{"compound": "InSb", "system": "germanium incorporated on the indium sublattice", "method": "DD-RSH-CAM + a hydrogenic model with r2SCAN's band mass", "remark": "an unsure finite-size correction; spin-orbit coupling matters here, and is left out; this method missed its lab check", "(+1/0) level relative to the valence band maximum [eV]": 0.44, "donor ionization energy (+1/0) [eV]": 0.00}
{"compound": "Ag", "space_group": "Fm-3m", "system": "Rh solute atom at an Ag lattice site, coherent TB on (111),", "method": "r²SCAN", "remark": "this method missed its lab check", "change in fault energy per 1% of sites, estimated for a dilute random solid solution [mJ/m²]": 1.2}
{"compound": "rutile GeO2", "space_group": "P42/mnm", "system": "N on O's site next to a vacancy of O, in its lowest form at each charge", "method": "DD-r2SCAN", "remark": "not checked against measurements", "relaxation volume (charge state +1, electron reservoir at the VBM) [Å³]": 3.5, "Ω_rel for q = +1 with EF at the conduction-band minimum [Å³]": 11.8, "linear strain dependence of the formation energy under in-plane biaxial tension on (001), defect charge +1, Fermi level pinned at the valence band edge [meV/%]": -65, "strain derivative of the defect formation energy under uniaxial tension along [100], charge state +1, Fermi level at the VBM [meV/%]": -17}
{"compound": "Ge", "system": "hafnium on a lattice site, charge state 0, optimized geometry with off-center Hf, similar to an interstitial-vacancy complex", "method": "r²SCAN", "remark": "rough, as its electronic state depends on the k-points", "Hf self-force constant along the softest principal axis [eV/Å²]": 9.5, "on-site force constant of Hf along the intermediate principal axis [eV/Å²]": 12.6, "on-site spring constant k_max of hafnium in the direction of greatest stiffness [eV/Å²]": 13.5}